Calculated properties

cubic Ni$_3$Si (trinickel silicide) [Pm-3m], Ca on the Ni site (CaNi), Δμ$_i$ ≤ 0 and vacancy E$_f$ ≥ 0 as the only bounds on the rich limits, no limits from other compounds by optB86b-vdW on r2SCAN geometries (remark: not checked against measurements) → Ca impurity formation energy in the Ni-rich limit, referenced to bulk Ca 2.66 eV, Ca impurity formation energy in the Si-rich limit, referenced to bulk Ca 2.06 eV
OH-terminated α-Al$_2$O$_3$(0001) with terminal and bridging OH densities of 5.1 and 5.1 nm⁻², respectively, O atom (bonded to C, and to Al of the surface) of intact adsorbed acetic acid, surface coverage 0.73 nm⁻² by r2SCAN+rVV10 (remark: a bond of the surface opens) → oxygen–carbon bond length 1.26 Å, O–Al bond length to the surface 1.92 Å, z coordinate relative to the highest non-hydrogen atom of the slab without adsorbate -0.1 Å
HfO2 [Pca21], Si on Hf's site next to Ti on Hf's site, in its lowest form at each charge by DD-r2SCAN (remark: the spin is unsure; not checked against measurements) → defect relaxation volume in charge state -2 at E$_F$ = E$_{VBM}$ 3.7 Å^3, defect relaxation volume in charge state -2 at E$_F$ = E$_{CBM}$ 0.1 Å^3, slope of defect formation energy vs. (001) biaxial tensile strain, charge state -2, Fermi level at VBM -80 meV/%, linear coefficient of E$_f$(ε) for uniaxial stress in the [100] direction, ε > 0 in tension, charge state -2, ε$_F$ at the VBM 20 meV/%
4H-SiC [P63mc], As on Si's site next to Cl on C's site, 4H polytype, charge +2, Cs symmetry by DFT (r2SCAN) → interatomic distance d_Cl–Si from the defect Cl, averaged over 3 adjacent Si atoms 2.241 Å, total spin moment m$_{spin}$ 0 μ_B